DFT results

## orthorhombic (Pca2_1) Hf₀.₅Zr₀.₅O₂(001) ferroelectric capacitor with Au(110) electrodes at zero bias, cation-ordered monodomain film of 8 cation layers, fcc Au electrodes strained to the film lattice, sharp interfaces, P relative to cubic fluorite, layer index increasing along P
r2SCAN+rVV10 results
remark: not checked against measurements; the electrode is strained by up to 6.0%; an electrode reconstructed
mean cation Bader charge in cation plane 1: 2.61 e
mean cation Bader charge in cation plane 2: 2.67 e
mean cation Bader charge in cation plane 3: 2.68 e
mean cation Bader charge in cation plane 4: 2.68 e
mean cation Bader charge in cation plane 5: 2.68 e
mean cation Bader charge in cation plane 6: 2.68 e

## a shorted capacitor of wurtzite Al0.67Sc0.33N (0001) between Pt(111) electrodes, 8 cation planes thick, ordered alloy with zigzag chains of the rarer cation, fcc Pt strained to fit the film, abrupt single-domain model, polarized from bottom to top, with one added H atom in the layer of cation plane 5 from the bottom, one per 55 Å², neutral cell, planes counted from the interface that the polarization points away from
r2SCAN+rVV10 results
remark: not checked against measurements
mean cation Bader charge in cation plane 1: 2.23 e
mean cation Bader charge in cation plane 2: 2.23 e
mean cation Bader charge in cation plane 3: 2.23 e
mean cation Bader charge in cation plane 4: 2.23 e
mean cation Bader charge in cation plane 5: 2.23 e
mean cation Bader charge in cation plane 6: 2.22 e

## a shorted capacitor of wurtzite AlN (0001) between RhAl(110) electrodes, 8 cation planes thick, CsCl-type RhAl strained to fit the film, abrupt single-domain model, polarized from bottom to top, with one N vacancy in the outermost layer at the bottom interface, one per 83 Å², neutral cell, planes counted from the interface that the polarization points away from
r2SCAN+rVV10 results
remark: not checked against measurements; the electrode is strained by up to 6.4%; an electrode reconstructed
mean cation Bader charge in cation plane 1: 2.34 e
mean cation Bader charge in cation plane 2: 2.40 e
mean cation Bader charge in cation plane 3: 2.40 e
mean cation Bader charge in cation plane 4: 2.40 e
mean cation Bader charge in cation plane 5: 2.40 e
mean cation Bader charge in cation plane 6: 2.40 e

## wurtzite-type Al₀.₆₇Sc₀.₃₃N(0001) capacitor with Ti-terminated TiN(111) electrodes at zero bias, 8 cation planes thick, ordered alloy with zigzag chains of the rarer cation, rock-salt TiN strained to fit the film, abrupt single-domain model, with Ru in place of the metal of the electrode's first plane at its top interface, polarized toward the top interface, planes counted from the interface that the polarization points away from
r2SCAN+rVV10 results
remark: not checked against measurements; the electrode is strained by up to 5.6%
mean cation Bader charge in cation plane 1: 2.14 e
mean cation Bader charge in cation plane 2: 2.23 e
mean cation Bader charge in cation plane 3: 2.23 e
mean cation Bader charge in cation plane 4: 2.22 e
mean cation Bader charge in cation plane 5: 2.22 e
mean cation Bader charge in cation plane 6: 2.23 e

## ferroelectric orthorhombic (Pca2_1) Hf₀.₅Zr₀.₅O₂(001) sandwiched between TiC(110) electrodes under short-circuit conditions, 8 cation planes thick, ordered alloy, rock-salt TiC strained to fit the film, single domain, polarization counted from cubic fluorite, planes counted from the interface that the polarization points away from
r2SCAN+rVV10 results
remark: not checked against measurements; an electrode reconstructed; an interface reacted
mean cation Bader charge in cation plane 1: 2.54 e
mean cation Bader charge in cation plane 2: 2.66 e
mean cation Bader charge in cation plane 3: 2.67 e
mean cation Bader charge in cation plane 4: 2.67 e
mean cation Bader charge in cation plane 5: 2.67 e
mean cation Bader charge in cation plane 6: 2.66 e

## ferroelectric Pca2_1 Hf₀.₅Zr₀.₅O₂(001) film sandwiched between Ta-terminated TaN(111) electrodes under short-circuit conditions, 8 cation planes thick, ordered alloy, rock-salt TaN strained to fit the film, abrupt single-domain model, polarization counted from cubic fluorite, with 1/2 F added for each outermost cation at its top interface, polarized toward the top interface, planes counted from the interface that the polarization points away from
r2SCAN+rVV10 results
remark: not checked against measurements; an electrode reconstructed
mean cation Bader charge in cation plane 1: 2.28 e
mean cation Bader charge in cation plane 2: 2.66 e
mean cation Bader charge in cation plane 3: 2.67 e
mean cation Bader charge in cation plane 4: 2.67 e
mean cation Bader charge in cation plane 5: 2.67 e
mean cation Bader charge in cation plane 6: 2.67 e